Relaxed structures from a DFT study of these cases:
- off-center F on Ru's site in Ru (P63/mmc)
- interstitial F in Ru (P63/mmc)

They can include metastable forms and reference structures, such as a clean host or a free molecule. Learned potentials proposed many of the starting structures, and made any amorphous part.

A periodic cell (FRu215), relaxed in r2SCAN:
216
Lattice="12.1703 -7.0265 0 0 -14.0531 0 0 0 -17.0541" pbc="T T T"
F 0 -12.492 -16.72
Ru 8.107 -17.172 -15.987
Ru 10.798 -17.137 -15.973
Ru 4.062 -14.837 -15.984
Ru 6.764 -14.833 -15.987
Ru 9.477 -14.847 -15.99
Ru 2.749 -12.494 -15.973
Ru 5.392 -12.495 -15.99
Ru 8.114 -12.492 -15.986
Ru 10.816 -12.49 -15.987
Ru 6.761 -10.152 -15.987
Ru 1.372 -10.11 -15.973
Ru 4.064 -10.146 -15.987
Ru 9.472 -10.133 -15.99
Ru 0 -7.801 -15.984
Ru 2.693 -7.821 -15.99
Ru 5.406 -7.806 -15.987
Ru 8.108 -7.81 -15.984
Ru 10.794 -7.844 -15.973
Ru 1.355 -5.463 -15.987
Ru 4.057 -5.465 -15.986
Ru 6.779 -5.468 -15.99
Ru 9.422 -5.467 -15.973
Ru 0 -3.131 -15.987
Ru 2.699 -3.106 -15.99
Ru 5.409 -3.126 -15.987
Ru 1.376 -0.818 -15.973
Ru 10.838 -20.287 -13.862
Ru 9.472 -17.96 -13.865
Ru 5.415 -15.618 -13.855
Ru 8.114 -15.615 -13.851
Ru 1.332 -13.261 -13.862
Ru 6.761 -13.271 -13.857
Ru 9.465 -13.274 -13.857
Ru 0 -10.953 -13.862
Ru 2.698 -10.934 -13.865
Ru 5.408 -10.93 -13.851
Ru 8.115 -10.93 -13.857
Ru 10.818 -10.929 -13.851
Ru 4.056 -8.588 -13.851
Ru 6.756 -8.591 -13.855
Ru 0 -6.239 -13.855
Ru 2.706 -6.247 -13.857
Ru 5.41 -6.244 -13.857
Ru 1.352 -3.903 -13.851
Ru 4.055 -3.904 -13.857
Ru 6.762 -3.904 -13.851
Ru 0 -1.554 -13.865
Ru 10.819 -15.605 -13.848
Ru 4.065 -13.278 -13.848
Ru 1.351 -8.578 -13.848
Ru 9.457 -8.592 -13.848
Ru 8.106 -6.251 -13.848
Ru 2.713 -1.566 -13.848
Ru 8.115 -17.177 -11.727
Ru 10.823 -17.178 -11.73
Ru 1.353 -14.829 -11.73
Ru 4.058 -14.835 -11.725
Ru 6.762 -14.834 -11.722
Ru 9.465 -14.833 -11.723
Ru 0 -12.492 -11.743
Ru 2.701 -12.495 -11.73
Ru 5.41 -12.491 -11.723
Ru 8.114 -12.492 -11.723
Ru 10.818 -12.491 -11.722
Ru 1.347 -10.151 -11.73
Ru 4.055 -10.15 -11.727
Ru 9.466 -10.151 -11.723
Ru 6.761 -10.15 -11.722
Ru 0 -7.806 -11.725
Ru 2.705 -7.807 -11.723
Ru 5.409 -7.807 -11.722
Ru 8.112 -7.808 -11.725
Ru 10.817 -7.802 -11.73
Ru 1.353 -5.465 -11.722
Ru 4.057 -5.465 -11.723
Ru 6.76 -5.465 -11.723
Ru 9.47 -5.468 -11.73
Ru 0 -3.121 -11.727
Ru 2.705 -3.124 -11.723
Ru 5.409 -3.123 -11.722
Ru 9.468 -17.958 -9.605
Ru 5.409 -15.615 -9.592
Ru 8.115 -15.615 -9.593
Ru 10.817 -15.616 -9.593
Ru 1.352 -13.272 -9.596
Ru 4.056 -13.271 -9.593
Ru 6.761 -13.274 -9.591
Ru 9.467 -13.272 -9.591
Ru 0 -10.931 -9.596
Ru 2.702 -10.932 -9.605
Ru 5.408 -10.931 -9.593
Ru 8.113 -10.929 -9.591
Ru 10.818 -10.929 -9.593
Ru 1.353 -8.589 -9.593
Ru 4.056 -8.589 -9.593
Ru 6.761 -8.588 -9.592
Ru 9.467 -8.588 -9.593
Ru 0 -6.246 -9.592
Ru 2.703 -6.245 -9.591
Ru 5.409 -6.247 -9.591
Ru 8.114 -6.245 -9.593
Ru 10.818 -6.246 -9.596
Ru 1.352 -3.902 -9.593
Ru 4.058 -3.903 -9.591
Ru 6.763 -3.904 -9.593
Ru 0 -1.559 -9.605
Ru 2.703 -1.562 -9.593
Ru 8.117 -17.178 -7.463
Ru 10.821 -17.177 -7.461
Ru 1.353 -14.831 -7.461
Ru 4.057 -14.834 -7.461
Ru 6.762 -14.835 -7.461
Ru 9.467 -14.835 -7.461
Ru 0 -12.492 -7.469
Ru 2.702 -12.494 -7.461
Ru 5.408 -12.492 -7.461
Ru 8.114 -12.492 -7.461
Ru 10.819 -12.49 -7.461
Ru 1.349 -10.15 -7.461
Ru 4.054 -10.151 -7.463
Ru 6.76 -10.149 -7.461
Ru 9.466 -10.148 -7.461
Ru 0 -7.807 -7.461
Ru 2.704 -7.808 -7.461
Ru 5.408 -7.809 -7.461
Ru 8.114 -7.807 -7.461
Ru 10.817 -7.804 -7.461
Ru 1.351 -5.464 -7.461
Ru 4.057 -5.465 -7.461
Ru 6.763 -5.465 -7.461
Ru 9.468 -5.467 -7.461
Ru 0 -3.119 -7.463
Ru 2.704 -3.122 -7.461
Ru 5.411 -3.123 -7.461
Ru 9.466 -17.957 -5.328
Ru 5.41 -15.615 -5.331
Ru 8.114 -15.616 -5.329
Ru 10.817 -15.616 -5.329
Ru 1.352 -13.272 -5.325
Ru 4.056 -13.271 -5.329
Ru 6.762 -13.273 -5.331
Ru 9.466 -13.271 -5.331
Ru 0 -10.93 -5.325
Ru 2.704 -10.93 -5.328
Ru 5.408 -10.93 -5.329
Ru 8.113 -10.93 -5.331
Ru 10.819 -10.929 -5.329
Ru 1.353 -8.589 -5.329
Ru 4.056 -8.589 -5.329
Ru 6.76 -8.588 -5.331
Ru 9.467 -8.588 -5.329
Ru 0 -6.245 -5.331
Ru 2.704 -6.245 -5.331
Ru 5.408 -6.247 -5.331
Ru 8.114 -6.244 -5.329
Ru 10.818 -6.246 -5.325
Ru 1.351 -3.902 -5.329
Ru 4.058 -3.904 -5.331
Ru 6.763 -3.904 -5.329
Ru 0 -1.561 -5.328
Ru 2.703 -1.561 -5.329
Ru 8.114 -17.176 -3.197
Ru 10.822 -17.172 -3.195
Ru 1.357 -14.833 -3.195
Ru 4.061 -14.836 -3.202
Ru 6.763 -14.834 -3.199
Ru 9.465 -14.832 -3.199
Ru 0 -12.492 -3.191
Ru 2.706 -12.497 -3.195
Ru 5.411 -12.492 -3.199
Ru 8.114 -12.492 -3.198
Ru 10.817 -12.491 -3.199
Ru 6.761 -10.151 -3.199
Ru 9.464 -10.151 -3.199
Ru 1.349 -10.145 -3.195
Ru 4.056 -10.15 -3.197
Ru 0 -7.802 -3.202
Ru 2.705 -7.805 -3.199
Ru 5.408 -7.807 -3.199
Ru 8.109 -7.81 -3.202
Ru 10.813 -7.806 -3.195
Ru 1.353 -5.464 -3.199
Ru 4.057 -5.465 -3.198
Ru 6.759 -5.465 -3.199
Ru 9.464 -5.47 -3.195
Ru 0 -3.122 -3.197
Ru 2.706 -3.125 -3.199
Ru 5.41 -3.124 -3.199
Ru 9.469 -17.958 -1.054
Ru 2.708 -15.615 -1.069
Ru 5.415 -15.618 -1.067
Ru 8.113 -15.615 -1.069
Ru 10.82 -15.611 -1.069
Ru 1.408 -13.305 -1.079
Ru 4.059 -13.275 -1.069
Ru 6.766 -13.273 -1.064
Ru 9.464 -13.268 -1.064
Ru 0 -10.866 -1.079
Ru 2.702 -10.932 -1.054
Ru 5.409 -10.93 -1.069
Ru 8.111 -10.934 -1.064
Ru 10.818 -10.93 -1.069
Ru 1.351 -8.585 -1.069
Ru 4.057 -8.588 -1.069
Ru 6.755 -8.592 -1.067
Ru 9.462 -8.588 -1.069
Ru 10.762 -6.278 -1.079
Ru 0 -6.238 -1.067
Ru 2.706 -6.242 -1.064
Ru 5.405 -6.246 -1.064
Ru 8.111 -6.249 -1.069
Ru 1.352 -3.904 -1.069
Ru 4.059 -3.907 -1.064
Ru 6.761 -3.903 -1.069
Ru 0 -1.558 -1.054
